## C9H10ClNO3S (P-1)
r2SCAN+rVV10 results
quadrupole coupling size (S): 11.3 MHz
highest NQR line (S): 5.73 MHz
field gradient Vzz (Cl): 35.6 ×10²¹ V/m²
field gradient's asymmetry (Cl): 0.03
quadrupole coupling size (Cl): 70.3 MHz
highest NQR line (Cl): 35.2 MHz

## K3Tl(SeO3)2 (P-3)
r2SCAN shifted to the HSE06 gap+SOC results
refractive index at long wavelengths: 1.80
electronic permittivity: 3.26
refractive index at 589 nm: 1.85
birefringence at long wavelengths: 0.111
birefringence at 589 nm: 0.126
Abbe number: 22

## Sr2ScRuO6 (C2/m)
r2SCAN shifted to the HSE06 gap results
refractive index at 589 nm (nearly perpendicular to the bc plane): 2.47
refractive index at 589 nm (at 42° from c): 2.48
refractive index at 589 nm (at 41° from b): 2.55

## La2MgAlN (P4/mmm)
r²SCAN results
colour CIELAB (L*): 76
colour CIELAB (a*): 0.00
colour CIELAB (b*): 1
colour CIELAB (C*): 1